Simulation summary

We ran rev-vdW-DF2 on the surface step Ti(N(CH3)2)2(NH3)Cl2* → Ti(N(CH3)2)2(NH3)Cl* + Cl* on the mixed N/Ti-terminated TiN(100) surface and found that its Ti-Cl distance in the transition state (breaking bond) is 3.87 Å, its magnitude of the transition state's imaginary frequency (rigid slab) is 68 cm-1, its net Bader charge on the adsorbate in the transition state is -0.86 e and its zero-point correction to the forward barrier is -0.01 eV.